Calculated properties

## low-density non-crystalline InGaZnO4 (mass density 5.24 g/cm³), Ga atom (bonded to 4 O at 1.82 to 1.87 Å) (the highest in coupling of 3 such), defect-free, quenched sample 4
r2SCAN with semicore states results
remark: such values missed their lab check; a learned potential made the glass
⁷¹Ga QCC (C_Q): 27.9 MHz